Simulation summary

Compound  Space group  Case  Functional  Remark  Result
6H-SiC  P63mc  Ga substituting for Si (site 1 of 3), 4.17% Ga  GGA-PBE  -  a 3.100 angstrom; c-axis lattice parameter 15.27 angstrom; volumetric strain based on volume per atom 0.841 %
ZrTiS2Se2  P3m1  neutral S vacancy (next to 3 Zr), under -3% of biaxial strain in the (0001) plane, 24-atom cell  DFT-LDA  doubtful  total spin moment m_s of the cell 0.154 μB; largest local spin magnetic moment μ_spin 0.021 μB
Fe2CoNiB4  Pm  Mo substituting for Fe (site 1 of 2), 1 in 8  GGA-PBE  -  ΔE_sub 0.66 eV
monoclinic WNbSe4  No. 8  2D slab, 2 layers  r²SCAN  -  electronic density of states near the Fermi level (within about 0.2 eV) 0.487 states/eV per atom